1. Ga₅NAs₄ in Imm2: DFT (r2SCAN) electronic density of states near the Fermi level (within about 0.2 eV) 0.013 states/eV per atom
2. WTi₂ in I4/mmm, +1.5% biaxial strain in the (001) plane: r²SCAN+SOC electronic density of states near the Fermi level (within about 0.2 eV) 1.657 states/eV per atom, avg. Fermi velocity vF 2.474 10⁵ m/s, strain energy Es 4.567 meV/atom, mean in-plane stress (negative in compression) 2.590 GPa
3. Au₃CaB in P6̄m2: LDA (VWN) electronic density of states near the Fermi level (within about 0.2 eV) 0.382 states/eV per atom
4. ZnCs₂F₅ in P4/mmm: MS-PBEl (remark: doubtful: the average over energy may be far from the value at the Fermi level itself, and can even change the other way) electronic density of states near the Fermi level (within about 0.2 eV) 0.887 states/eV per atom
5. Zn₂SnMgTe₄ in C2/m: hybrid DFT (HSE06) electronic density of states near the Fermi level (within about 0.2 eV) 0.092 states/eV per atom, Hill-averaged shear modulus GH 24.24 GPa, Hill Young's modulus EH 63.13 GPa, VRH Poisson's ratio 0.302, polycrystalline longitudinal sound velocity 3.708 km s⁻¹, aggregate shear-wave velocity VS 1.974 km s⁻¹
6. In₂Ni₄YLa in P6̄m2: r²SCAN+rVV10+SOC electronic density of states near the Fermi level (within about 0.2 eV) 0.573 states/eV per atom
7. Ag₅La in P6/mmm: optB88-vdW electronic density of states near the Fermi level (within about 0.2 eV) 0.631 states/eV per atom
8. silicon ditelluride in Ibam, at 6 GPa: r²SCAN+D3(BJ) electronic density of states near the Fermi level (within about 0.2 eV) 0.183 states/eV per atom
9. Ru₂LuB₂ in I4/mmm: DFT (r2SCAN) electronic density of states near the Fermi level (within about 0.2 eV) 0.348 states/eV per atom, Hill-averaged shear modulus GH 61.72 GPa, Hill Young's modulus EH 159.4 GPa, single-crystal elastic constant C11 295.5 GPa, single-crystal elastic constant C12 94.80 GPa, single-crystal elastic constant C13 52.84 GPa
10. Au₄LaCa in Imm2: rMS-RPBEl electronic density of states near the Fermi level (within about 0.2 eV) 0.542 states/eV per atom
11. Ba2Zn4AlGaSn2 in Amm2: BEEF-vdW (remark: doubtful) electronic density of states near the Fermi level (within about 0.2 eV) 0.401 states/eV per atom
12. Ta₂CuSb₃ in P4̄m2: hybrid DFT (HSE06) electronic density of states near the Fermi level (within about 0.2 eV) 0.454 states/eV per atom, Hill-averaged shear modulus GH 77.52 GPa, Hill Young's modulus EH 196.2 GPa, single-crystal elastic constant C11 191.0 GPa, single-crystal elastic constant C12 116.0 GPa, single-crystal elastic constant C13 95.16 GPa
13. TiHf₂CN in R3m: SCAN electronic density of states near the Fermi level (within about 0.2 eV) 0.626 states/eV per atom
14. PdCu₃ in R3̄m: DFT (r2SCAN) electronic density of states near the Fermi level (within about 0.2 eV) 0.334 states/eV per atom, avg. Fermi velocity vF 8.482 10⁵ m/s
15. Heusler AlRu₂Ti in Fm3̄m: mBEEF electronic density of states near the Fermi level (within about 0.2 eV) 0.863 states/eV per atom, avg. Fermi velocity vF 3.445 10⁵ m/s
16. RuNbTa₂ in P4/mmm, -2.25% biaxial strain in the (100) plane, other dimensions held: OFR2 electronic density of states near the Fermi level (within about 0.2 eV) 0.489 states/eV per atom, avg. Fermi velocity vF 5.727 10⁵ m/s, strain energy Es 29.99 meV/atom, mean in-plane stress (negative in compression) -13.23 GPa
17. NiNb₅ in Cmmm: DFT (PBEsol) electronic density of states near the Fermi level (within about 0.2 eV) 0.981 states/eV per atom, Hill-averaged shear modulus GH 57.92 GPa, Hill Young's modulus EH 157.7 GPa, VRH Poisson's ratio 0.361, polycrystalline longitudinal sound velocity 5.482 km s⁻¹, aggregate shear-wave velocity VS 2.557 km s⁻¹
18. Pt₄WHf in Pmmm: hybrid DFT (HSE06) electronic density of states near the Fermi level (within about 0.2 eV) 0.368 states/eV per atom
19. Ta6Te3S in Amm2, -1% uniaxial strain along [010]: HSE06+D3(BJ) electronic density of states near the Fermi level (within about 0.2 eV) 0.469 states/eV per atom, strain energy Es 1.477 meV/atom, axial stress under uniaxial loading (tensile positive) -2.568 GPa
20. Cu₃Au₄ in I4/mmm: DFT (PBEsol) electronic density of states near the Fermi level (within about 0.2 eV) 0.299 states/eV per atom, Hill-averaged shear modulus GH 26.17 GPa, Hill Young's modulus EH 74.68 GPa, single-crystal elastic constant C11 186.7 GPa, single-crystal elastic constant C12 161.8 GPa, single-crystal elastic constant C13 167.5 GPa
21. Au2GeSTe2 in P3m1: DFT (r2SCAN) electronic density of states near the Fermi level (within about 0.2 eV) 0.463 states/eV per atom
22. dibarium nitride in P4/nmm, on the lattice of Ba2O: optPBE-vdW electronic density of states near the Fermi level (within about 0.2 eV) 0.663 states/eV per atom
23. ScYCTe in P3̄m1: AM05 electronic density of states near the Fermi level (within about 0.2 eV) 0.269 states/eV per atom
24. ReHf in Pm3̄m: DFT (LDA) electronic density of states near the Fermi level (within about 0.2 eV) 0.716 states/eV per atom, avg. Fermi velocity vF 6.913 10⁵ m/s, polarization-averaged intraband plasma energy 7.670 eV, direction-averaged ρλ 6.971 10⁻¹⁶ Ω m²